Crystal; Symmetry; Case; Functional; Remark; Result
amorphous In-Ga-Zn-O (In:Ga:Zn = 5:1:3); -; Zn atom (bonded to 4 O at 1.91 to 2.02 Å), quenched structure 1, no defects; HSE06 on r2SCAN geometries; "such values missed their lab check; a learned potential made the glass"; zinc-67 quadrupolar coupling C_Q 24.1 MHz
layered hexagonal GaN doped with 8.33 cat% B, held flat; -; in-plane lattice fixed to that of wurtzite (0001) at -2% biaxial strain, one Ga44B4N48 special quasirandom structure; HSE06 on r2SCAN+rVV10 geometries; not checked against measurements; energy relative to the wz film 529.2 meV per formula unit
TaN; Fm-3m; randomly placed Cl atoms on N sites, 2.9 per 100 lattice sites, or 6% of the N sites, atoms at rest, averaged over directions; r2SCAN + Kubo-Greenwood on PBEsol geometries; "not checked against measurements; may be somewhat high, as the method gives the perfect crystal a resistivity too; the perfect host distorts too; part may come from the host's own distortion"; "ρ0 76.1 uOhm cm; specific residual resistivity of the defects ρ0/c 26 μΩ cm per % of sites"
gas-phase ligand exchange Al(N(CH3)2)3 + AlH3 → AlH(N(CH3)2)2 + AlH2(N(CH3)2); -; -; PBE0-D3(BJ)//ωB97X-D3(BJ); not checked against measurements; ΔH of reaction at 298 K -24.4 kJ mol⁻¹
amorphous In-Ga oxide (In:Ga = 2:1); -; "Ga atom (bonded to 4 O; 3.44 Å from the defect) at an O vacancy (charge +2; the missing O was bonded to 3 In and 1 Ga; nearest metals In at 2.1 Å, Ga at 2.1 Å, In at 2.4 Å, In at 2.7 Å and Ga at 3.1 Å)"; r2SCAN meta-GGA; "such values missed their lab check; a learned potential made the glass"; "quadrupole interaction constant C_Q of the ⁷¹Ga nucleus 28.2 MHz; EFG asymmetry parameter η 0.10"
aqueous cleavage of the Si-Si bond of SiH2(OH)-SiH2CH3 (a cluster model of carbon-doped silicon) by HF2⁻; -; associative pathway, 3 additional explicit waters, etchant concentration 1 mol/L; B3LYP-D4/C-PCM; this method missed its lab check; G(top) − G(bottom) at 25 °C for the two points that set the ωB97M-V barrier 112.1 kJ mol⁻¹
amorphous InGaZnO4 cooled from the melt at 270 K/ps; -; "In atom (with a share of the trapped electrons; neighbours O at 2.14, 2.20, 2.23 and 2.23 Å; nearest metal Zn at 2.58 Å; 1.97 Å from the defect) at an O vacancy holding one H (charge -1; as H on metal; the missing O was bonded to 1 In, 1 Ga and 1 Zn; nearest metals Zn at 1.6 Å, In at 2.0 Å, Ga at 2.5 Å, Zn at 3.1 Å and Zn at 3.5 Å)"; r2SCAN ΔSCF; "not checked against measurements; a learned potential made the glass; it may ionize in a larger cell; metals trap two of the electrons, and in HSE06 such forms are almost never as stable as charge +1; includes a lasting rearrangement of the glass; without the cell's charged background, about 0.2 eV higher per unit of positive charge"; In 3d core-level binding energy shift relative to the In average in the defect-free film -0.72 eV
aqueous Si-Si bond oxidation reaction SiF3-SiH3 + H2O2 (cluster model of silicon); -; stepwise oxidation mechanism, 3 additional explicit waters, etchant concentration 1 mol/L; ωB97M-V/SMD//B3LYP-D4; this method missed its lab check; "complexation free energy at 25 °C (reactant complex minus separated reactants) 25.8 kJ mol⁻¹; activation free energy from the separated reactants to the first transition state (Si–O bond formation) at 25 °C 32.8 kJ mol⁻¹; free energy of intermediate 1 (adduct) at 25 °C with respect to the separated reactants 32.0 kJ mol⁻¹; second-intermediate free energy referenced to the free reactants (adduct, 25 °C) 28.9 kJ mol⁻¹; Gibbs energy of the third transition state relative to the separated reactants (Si-O forms, Si-Si breaks, O-O breaks and H transfer, 25 °C) 63.0 kJ/mol; relative Gibbs energy of the post-reaction complex (25 °C, separated reactants as zero) -521.9 kJ mol⁻¹"
cubic Laves phase Al2Y; -; -; DFT (PBEsol); not checked against measurements; "λep 0.395; transport EPC constant λtr 0.409; logarithmic average phonon frequency ω_log 21.4 meV"
α-quartz O2Si; P3_221; H(i)-F(O), charge 0, C1 symmetry, atom: the defect's F, with 1 Si as neighbours; r2SCAN meta-GGA; -; "Einstein wavenumber ν̃_E in the stiffest direction with the remaining atoms held fixed 711 cm-1; middle principal Einstein frequency of the atom with the rest of the lattice held fixed 242 cm-1; ν̃_E (softest axis, all other atoms fixed) 228 cm-1"
a bilayer of α-In2Se3-type Ga2Se3 (fourfold side down) in AbBcA BcCaB stacking; -; sites lettered from the bottom, anions in capitals; optB86b-vdW; "not checked against measurements; rough, as the gap is nearly or fully closed; sensitive to the choice of valence shells"; van der Waals gap (distance between facing atomic planes) 3.113 Å
Si(001) 2×1 surface without co-adsorbates; -; "reaction SiH2Cl* → SiH2* + Cl* (decomposition of an adsorbed fragment; the group's Cl moves to a surface Si atom that is two bonds from its site, and its Si atom bonds to a surface Si atom that is bonded to its site) at neighbouring atoms of two dimers in one row (Si-SiH2Cl and Si-Cl), lateral cell area of 2.36 nm²"; transition-state theory on HSE06-D3(BJ)//r2SCAN+rVV10; "r2SCAN+rVV10 missed its lab check on barriers; a spin crossing wasn't calculated; its electronic state is in doubt"; "log10 of the rate coefficient for crossing the barrier, in s⁻¹, at 400 °C 7.8; log10 of the rate coefficient for crossing the barrier, in s⁻¹, at 600 °C 8.8; log10 of the rate coefficient for crossing the barrier, in s⁻¹, at 800 °C 9.4; log10 of the rate coefficient for crossing the barrier, in s⁻¹, at 1000 °C 9.8"
an O vacancy with added Cl near the interface of amorphous HfO2 on amorphous InGaZn4O7; -; 0.2 Å into the amorphous HfO2 from interface 1; HISS; "one site in one model; the defect moves or rebonds away from this site; a lower structure may be missing; not checked against measurements"; "binding energy with respect to atomic Cl (positive = exothermic binding) at EF = EV of amorphous InGaZn4O7 -1.55 eV; Eb(Cl) at EF = midgap of a-InGaZn4O7 (vs. free Cl atom, Eb > 0 means bound) 0.14 eV; Eb(Cl) at EF = EC of a-InGaZn4O7 (vs. free Cl atom, Eb > 0 means bound) 1.84 eV"
zinc-blende GeSi; -; Ba(Ge); DD-RSH-CAM; "a charge may not be stable; not converged with the cell's size"; "(2-/-) defect level above the top of the valence band 0.77 eV; (2-/-) defect level below the bottom of the conduction band 0.23 eV"
Pca2₁ Hf0.75Zr0.25O2 with 6.25% Sr on cation sites, compensated by vacancies on 3.12% of O sites; -; σ = 0, single SQS configuration, Hf23Zr7Sr2O62; DFT (PBEsol); not checked against measurements; "Hill-averaged bulk modulus 195 GPa; shear modulus (Voigt–Reuss–Hill average) 95 GPa"
Ir; Fm-3m; Al randomly substituted for Ir, N_defects/N_sites = 12.0/100; DFT (PBEsol); -; "closest Al···Al contact 2.73 Å; closest Al···Ir contact 2.59 Å; closest Ir···Ir contact 2.65 Å"
F-terminated TiN(111) (a full F monolayer on the sites of the next N layer); -; reaction F* + aniline → NHPh* + HF, in-plane cell area 0.93 nm², pressure of the gas 10 Pa; transition-state theory on r2SCAN+rVV10; not checked against measurements; "Arrhenius activation energy for product desorption into the gas phase at 250 °C 0.19 eV; log10 of the frequency factor for desorption of the gaseous product in s⁻¹ at 250 °C 14.2; log10 k in s⁻¹ for the product desorption step at 250 °C 12.4"
Al at the Σ17 (410)[001] symmetric tilt grain boundary in fcc Cu; -; 1.26 solute atoms per nm²; RPBE; the same calculation in r2SCAN missed its lab check; segregation energy at the most favorable segregation site, referenced to the lowest-energy bulk Cu site (negative means segregation is favorable) -0.06 eV
fluorinated β-Ga2O3(010), with 11.6 F per nm²; -; reaction Ga(CH3COO)2* + F* → Ga vacancy + GaF(CH3COO)2(g) at a top Ga atom (originally bonded to 3 F and 2 O), 1.37 nm² cell; RPBE//r2SCAN+rVV10; "not checked against measurements; a state may be metastable; the surface is metastable, as it has a lower form"; etch product desorption energy 2.36 eV
Ru(CH2CHCHCH) on O-precovered Ru(0001) (11.8 O/nm²); -; lateral cell area: 1.02 nm²; rev-vdW-DF2; "this method missed its lab check on clean surfaces; it binds differently on the clean surface"; adsorption energy difference from the bare surface (positive if weaker) 1.47 eV
the reaction C2H2* → CHC* + H* on Ru/Si-terminated CsCl-type RuSi(110); -; -; optB88-vdW//rev-vdW-DF2; not checked against measurements; reaction energy E_rxn, non-interacting separate adsorbates 0.45 eV
hydrogen-containing Σ = 3 (110) twist boundary in body-centred cubic Mo; -; interstitially segregated, 1.19 solute atoms per square nanometre; LAK + Landauer transport; "the same calculation in r2SCAN missed its lab check on pure metals' clean boundaries; may not be converged"; "change in specific resistance relative to the clean grain boundary 0.020 fΩ m²; areal resistance 0.811 fΩ m²; R̄ 47.4 %; conductance per area from the Landauer formula 0.5846 ×10¹⁵ S/m²"
wurtzite GaN with Dy on 25% of the cation sites; -; stress-free, one quasi-random Ga36Dy12N48 cell, uniform polarization reversal through the layered hexagonal structure; r2SCAN meta-GGA; not checked against measurements; "ferroelectric switching energy barrier 327.8 meV per formula unit; reaction energy of polarization switching, E_final − E_initial, without dopant rearrangement 9.3 meV per formula unit; Psp (half the switching charge along c) 113.9 μC/cm2"
W(CO)(NH3)⁺ + CO + 2e⁻ channel in electron ionization of gas-phase W(CO)2(NH3); -; -; r2SCAN-D4//ωB97X-D3(BJ); not checked against measurements; minimum energy thermochemically required for the reaction at 0 K 8.44 eV
model 2 of the a-SiO2/a-InGaZnO4 interface with a nearby O vacancy and added H; -; 2.1 Å into the a-InGaZnO4 from interface 2; HISS; "one site in one model; a lower structure may be missing; the passivant doesn't stay bonded at the defect; its depth differs with its charge; not checked against measurements"; "binding energy with respect to atomic H (positive = exothermic binding) at EF = EV of amorphous InGaZnO4 5.66 eV; Eb(H) at EF = midgap of a-InGaZnO4 (vs. free H atom, Eb > 0 means bound) 3.88 eV; Eb(H) at EF = EC of a-InGaZnO4 (vs. free H atom, Eb > 0 means bound) 2.10 eV"
H at the coincidence interface of Rh(111) with Ti-terminated TiN(111); -; one solute atom per 1.00 nm², matched at 16:13 surface cells, rotated by 13.9°, TiN strained by -0.4% and -0.4%; r2SCAN meta-GGA; "not checked against measurements; an idealized interface, with no sites tried inside the TiN; the conductor would break within itself first"; surface segregation energy of an interstitial solute from bulk Rh onto the TiN fracture surface (< 0 when bound) -1.62 eV
the reaction I2* → 2 I* on Si-terminated NiSi2(111); -; -; optB88-vdW//rev-vdW-DF2; "the same calculation in rev-vdW-DF2 missed its lab check; no saddle was found on the path; the top lies below the separated reactants or products"; "Ea along the proposed path (from the adsorbed reactant) -0.03 eV; Ea,app along the proposed path (gas-phase reactant as reference) -1.02 eV"
gas-phase dissociation AlMe2(tBu)⁺ → AlMe(tBu)⁺ + CH3; -; -; ωB97M-V//ωB97X-D3(BJ); not checked against measurements; dissociation energy (T = 0 K) 1.84 eV
4H-CSi; -; Cr(Si), 4H polytype, charge -2, spin 2, on the quasi-cubic site of Si, about C3v symmetry, nucleus: Si with 4 C at 1.83 to 1.92 Å, 3.09 Å from the atom with the most spin, mean of 3 alike; r2SCAN on HSE06 geometries; the isotropic part lacks core polarization; "Fermi-contact hyperfine coupling a for silicon-29 -10.4 MHz; silicon-29 dipolar hyperfine coupling constant (A∥ − A_iso)/2 -0.39 MHz"
SiH2Cl on Co/Si-terminated CoSi2(110); -; -; rev-vdW-DF2; -; "net charge of the adsorbed species by Bader analysis -0.08 e; ΔΦ upon adsorption (1 adsorbate per 1.21 nm²) -0.04 eV; largest harmonic frequency of the adsorbed species 2165 cm-1"
beta-N4Si3; -; Mn(Si), charge 0, spin 3/2, about Cs symmetry, nucleus: Si with 4 N at 1.73 to 1.75 Å, 3.1 Å from the atom with the most spin, mean of 2 alike; DD-PBE0 on HSE06 geometries; -; Voronoi spin population of the atom 0.008 electrons
bixbyite In2O3; -; H(i)-V(O), net magnetization 1 μB (q = +2), 0 μB (q = +1), metastable geometry for q = +1; r2SCAN meta-GGA; "one charge is never the lowest (negative U); the pair isn't bound at some charges; such values missed their lab check"; "structural relaxation energy of the q = +2 state from the atomic positions of the q = +1 state 0.38 eV; Huang–Rhys factor on the q = +2 potential energy surface, starting from the q = +1 structure 17; effective vibrational energy ħΩ of the charge +2 state along the +2/+1 configuration coordinate 11 meV; effective vibrational energy ħΩ of the charge +1 state along the +2/+1 configuration coordinate 11 meV"